β-Si3N4(10-10) termination carrying 4.5 NH2 + 4.5 NH per nm², surface N atom (bonded to 2 H and Si, and to Al of the adsorbate; donating 2 H bonds to N; 0.1 Å above the adsorbate-free surface's top heavy atom) beside intact adsorbed AlMe2Cl, at a coverage of 0.76/nm² by r2SCAN on r2SCAN+rVV10 geometries → ground-state partial charge on N from Bader analysis -1.81 e, Bader charge on N in the core-hole state, including the charge of the hole -1.57 e